Simulation summary

1. rock-salt MgO with 4 Be for Mg in 16 formula units, one quasi-random cell, (001) film clamped to the lattice of NbN, space group P1: GGA-PBEsol (remark: not checked against measurements; the rock-salt cell is far from its ideal form) avg. in-plane stress (tensile +, compressive −) -0.6 GPa